Calculated properties

Q: What does r²SCAN ΔSCF give for a Ga atom (with a share of the trapped electrons; neighbours O at 1.88, 1.97, 1.97 and 2.19 Å; nearest metal Ga at 2.41 Å; 3.28 Å from the defect) at interstitial H (charge -1; as a hydroxyl; nearest metals Ga at 2.4 Å, Ga at 2.5 Å, Ga at 2.7 Å, Ga at 3.3 Å and Ga at 3.3 Å) in non-crystalline Ga$_2$O$_3$ (remark: not checked against measurements; a learned potential made the glass; metals trap two of the electrons; includes a lasting rearrangement of the glass; without the cell's charged background, about 0.2 eV higher per unit of positive charge)?
A: The Ga 2p XPS binding energy shift vs. the mean over Ga atoms in the defect-free film is -0.83 eV.